Calculated properties

Task: estimate the PBEsol result for Ir2P (Fm-3m).
Answer: energy of formation -0.38 eV/atom

Task: estimate the SevenNet-0 (machine-learned potential) result for orthorhombic Sr2ZrPbO6 (Amm2).
Answer: energy of formation -2.44 eV/atom

Task: estimate the r²SCAN+SOC result for trigonal Hg6S2Se3Te (P3m1) (remark: doubtful: it includes the strain energy of another functional's geometry).
Answer: energy of formation -0.24 eV/atom

Task: estimate the PBE result for tetragonal LaYSc2O6 (P4/mmm).
Answer: energy of formation -3.21 eV/atom